Simulation summary

r2SCAN meta-GGA predicts that W9C4 (space group R32) has a ⟨V_Bader⟩(W) of 14.4 Å^3 and a ⟨V_Bader⟩(C) of 9.1 Å^3.

r2SCAN meta-GGA gives Hf3Nb2Sn3 (space group P63/mcm, #193) an ε′(633 nm) of 4.3 and an imaginary part of the relative permittivity at 633 nm of 26.

r2SCAN+rVV10 predicts that Nd3N2SeBr (space group Pnma) has a density-of-states mass of conduction electrons of 2.7 m0, an effective density of states at the conduction band edge at 300 K of 1.1e+20 cm^-3, an energy offset of the second conduction band from the first of 0.00 eV, a mh* of 2.1 m0, a m*_DOS,h of 5.5 m0 and an effective valence band density of states (300 K) of 3.2e+20 cm^-3.

r2SCAN meta-GGA predicts that Ni7AlAs2Te2 (space group I4/mmm) has a lightness (L*) of 84, a CIELAB a* of 0.00, a b* coordinate in CIELAB colour space of 6 and a C* (CIELAB color) of 6.